HSE12s run on BaSr₂In₃ in P4/mmm, (110) surface plane, 8.6 Å thick film finished: electronic density of states near the Fermi level (within about 0.2 eV) = 0.815 states/eV per atom
GGA-PBEsol run on Re3Ru in Imm2, (100) surface, 6.8 Å film finished: γ_surf = 3.7 J m⁻²
AM05 run on RbLi₂SbBr₆ in R3̄, Pb replacing Sb (PbSb), 1 out of 4 (remark: doubtful: the moment doesn't fit the electron count, so bands are partly filled on this k-mesh) finished: total magnetic moment per cell = 0.720 μB, highest spin moment of any atom = 0.101 μB
PET-OMAD-S (machine-learned potential) run on Mg₃Ir₂RhGa₃ in P6̄2m finished: VRH shear modulus G = 46.44 GPa, Young's modulus (Voigt–Reuss–Hill average) = 124.1 GPa, elastic stiffness coefficient c11 = 206.6 GPa, elastic stiffness coefficient c12 = 110.5 GPa, elastic stiffness coefficient c13 = 101.5 GPa, elastic stiffness coefficient c33 = 134.1 GPa
HISS+SOC run on InBiS₂, (100)-oriented slab, thickness: approx. 12 Å, indexing: ordered cell finished: calculated band gap = 0.0 eV
GGA-PBEsol run on La₃Ga₃Ge in Imm2 finished: electronic density of states near the Fermi level (within about 0.4 eV) = 0.755 states/eV per atom
r²SCAN run on Ru₄Al₅Ge in Cmmm finished: ΔEf = -0.7 eV/atom
optB88-vdW run on V3B3C in Cmcm, (001) surface, 7.4 Å film (remark: doubtful: it includes the strain energy of another functional's geometry) finished: γ_surf = 3.7 J m⁻²
r²SCAN run on Sc₅HfN₆ in C2/m, (010) surface plane, 14.2 Å thick film finished: electronic density of states near the Fermi level (within about 0.2 eV) = 0.184 states/eV per atom
GGA-PBEsol run on CsRbK2Pt2Te4 in C2 finished: volume = 34 Å³ per atom
GGA-PBEsol run on Sc₂N in R3̄m finished: volume = 16 Å³ per atom
HISS run on UBi2O6 in P-3m1, (11-20) surface, 5.8 Å film finished: valence band maximum below the vacuum level = 6.6 eV
vdW-DF-C09 run on YPt₂Cu₂ in I4/mmm, (100) surface plane, 7.5 Å thick film finished: electronic density of states near the Fermi level (within about 0.2 eV) = 0.321 states/eV per atom
GGA-PBEsol run on BaLaPd₂Ga₂, (112̄0)-oriented slab, approx. thickness 9 Å, Sn instead of the outermost Ga finished: avg. NN distance rNN = 2.749 Å, geometric thickness (center to center of the outermost atoms) = 7.516 Å, distance from a substituted site to the nearest host atom in the film = 2.670 Å
WC run on Y₃AgZn₂ in P4/mmm, (101) surface plane, 10.1 Å thick film (remark: doubtful: it includes the strain energy of another functional's geometry) finished: γ_surf = 1.4 J m⁻²
SCAN run on Li₄CaSb₂ in R3̄m, Mn replacing Li (MnLi) (11-fold site), 1 out of 28 (remark: doubtful: the moment doesn't fit the electron count, so bands are partly filled on this k-mesh) finished: total magnetic moment per cell = 4.75 μB, highest spin moment of any atom = 4.231 μB
HSE12 run on BaB2GeO6 in R-3, Al substituting for B, 7.14% Al (remark: doubtful: the cell isn't fully relaxed) finished: calculated largest energy gap near the Fermi level = 6.636 eV, calculated energy gap between occupied and unoccupied states = 6.636 eV
r²SCAN run on CoNi₃Al₄ in Pmmm, Au replacing Co (AuCo), 1 out of 4 finished: electronic density of states near the Fermi level (within about 0.4 eV) = 0.405 states/eV per atom, spin polarization near EF = -12.43 %, total magnetic moment per cell = 3.293 μB, highest spin moment of any atom = 1.082 μB
HSE run on In₄GaAlP₆ in P3m1, neutral P vacancy (VP) (site 4 of 6), supercell size: 48 atoms, reference: pure elements (remark: doubtful: it includes the strain energy of another functional's geometry) finished: formation energy = 3.6 eV
MS-B86bl run on TiAgAl2 in P4mm, (110) surface, 10.5 Å film (remark: doubtful: it includes the strain energy of another functional's geometry) finished: γ_surf = 1.3 J m⁻²
PET-OMat-S (machine-learned potential) run on LaAuGaAl₂ in Imm2 finished: ΔEf = -0.7 eV/atom
DFT-LDA run on Ag3AsSe4 in Pmn21, (100) surface, 4.0 Å film finished: electron affinity (EA) = 5.0 eV
HSE run on BaCuO2 in P3121, (10-10) surface, 11.4 Å film finished: calculated band gap = 0.0 eV
PET-OMat-S (machine-learned potential) run on Fe₃Ir₈ in C2/m finished: ΔEf = -0.1 eV/atom
HISS run on Ba₄N₂FBr in R3̄m finished: calculated largest energy gap near the Fermi level = 2.229 eV, calculated energy gap between occupied and unoccupied states = 2.229 eV
vdW-DF run on Ca₂BiSbO₆ in R3, Hf replacing Bi (HfBi), 1 out of 4 (remark: doubtful: it includes the strain energy of another functional's geometry) finished: substitutional energy = -6.0 eV
GGA-PBEsol run on CaMgSc₂Zn₄ in R3̄m, neutral Ca vacancy (VCa), supercell size: 32 atoms, reference: pure elements finished: formation energy = 1.2 eV
HSE run on Ba₃RuFe₂O₉ in P3̄m1, neutral O vacancy (VO) (next to 1 Fe and 1 Ru), supercell size: 30 atoms, reference: pure elements (remark: doubtful: it includes the strain energy of another functional's geometry) finished: formation energy = 0.9 eV
r2SCAN+SOC run on TiRu₅Si₄ in P4/mmm, (110) surface plane, 8.3 Å thick film finished: workfunction = 4.8 eV
GGA-PBEsol run on Pd3Ag4 in Immm, (100) surface, 7.0 Å film finished: electronic density of states near the Fermi level (within about 0.2 eV) = 0.482 states/eV per atom
SevenNet-0 (machine-learned potential) run on Ba₂SnPbOs₂O₁₂ in C2 finished: frequency of the highest optical mode at Γ in the computed cell = 714.0 cm^-1, ΔE_mix vs. P312 BaPbOsO₆ and P312 BaSnOsO₆ = -1.638 meV per atom
DFT-LDA run on RuNiAl₁₂ in Amm2, neutral Ni interstitial (Niᵢ), supercell size: 28 atoms, reference: pure elements (remark: doubtful: it includes the strain energy of another functional's geometry) finished: formation energy = -1.0 eV